Simulation summary

triclinic CoSb₂O₃Br₂ (space group P1̄) / r²SCAN+U+rVV10 / calculated density 5.22 g/cm^3 / decomposition energy ΔEd (compound minus competing phases) -36 meV atom⁻¹
tetragonal Y₂Ni₂Ir₂P₃ (space group I4̄m2) / r2SCAN / calculated density 9.04 g/cm^3 / decomposition energy ΔEd (compound minus competing phases) -31 meV atom⁻¹ / cohesive energy of the solid 5.80 eV atom⁻¹ / electronic density of states at the Fermi level N(EF) 0.41 per eV per atom
AlB12C2 (space group Cm) / r2SCAN / mean atomic volume 7.7 Å3/atom
cubic Ba₂EuMoO₆ (space group Fm3̄m) / r2SCAN / largest atom-resolved magnetic moment 6.27 Bohr magnetons / magnetization 0.53 T / magnitude of the spin polarisation P at the Fermi energy 100 % / magnetic energy difference ΔE = E_other − EFM (lowest-energy other order) 30 meV per magnetic atom